First-principles data

Compound; Space group; Case; Method; Result
mercury cadmium selenide (HgCdSe2); R3m; -; PBE; average volume per atom 30.2 Å³/atom
Al2AsSb; P-4m2; uniaxial [001] strain of +2.4%; PBEsol; "strain energy 2.878 meV/atom; longitudinal stress in uniaxial tension (+) or compression (−) 1.541 GPa"